First-principles data

- ZrSSe (Se-Zr-S from the bottom) on ZrS2 at an upper-layer sliding of 7/12 of the long cell diagonal from AbC CaB stacking, sites lettered from the bottom, anions in capitals, strained to a common lattice, AbC AbC is at 1/3: r²SCAN+rVV10 (remark: not checked against measurements) energy relative to AbC AbC stacking 26.69 meV per unit cell, interlayer spacing between the facing atomic planes 3.216 Å, electrostatic potential step (vacuum above minus below) 74.8 mV
- parallel bilayer of CdI2-type ZnCl2 on HfS2 in AbC BcA stacking, sites lettered from the bottom, anions in capitals, strained to a common lattice: HSE06-D3(BJ) on r²SCAN+rVV10 geometries (remark: not checked against measurements; sensitive to the layer spacing, which this method didn't relax) energy relative to AbC AbC stacking 10.73 meV per unit cell
- PtSSe (Se-Pt-S from the bottom) on SnS2 at an upper-layer sliding of 1/6 of the long cell diagonal from AbC CaB stacking, sites lettered from the bottom, anions in capitals, strained to a common lattice, AbC AbC is at 1/3: r²SCAN+rVV10 (remark: not checked against measurements) energy relative to AbC AbC stacking 47.22 meV per unit cell, interlayer spacing between the facing atomic planes 3.528 Å, electrostatic potential step (vacuum above minus below) -783.3 mV
- parallel heterobilayer of MgBr2 on HfSe2 in the stacking midway between AbC AbC and AbC BcA, sites lettered from the bottom, anions in capitals, strained to a common lattice: optB86b-vdW (remark: not checked against measurements; sensitive to the choice of valence shells) energy relative to AbC AbC stacking 17.19 meV per unit cell, interlayer spacing between the facing atomic planes 3.316 Å
- parallel bilayer of CdI2-type ZnBr2 on PtSe2 midway between AbC AbC and AbC BcA stacking, sites lettered from the bottom, anions in capitals, strained to a common lattice: optB86b-vdW (remark: not checked against measurements; sensitive to the choice of valence shells) energy relative to AbC AbC stacking 14.07 meV per unit cell, interlayer spacing between the facing atomic planes 3.261 Å